First-principles data

* La₂O₃ (0001) (hexagonal, hydroxylated, 10.0 OH/nm²), reaction OH* + tBuOH → OtBu* + H2O (surface group's replacement), 1.20 nm² surface cell: r²SCAN+rVV10 (remark: the product isn't quite the equation's) length of the newly formed La-O bond in the product 2.54 Å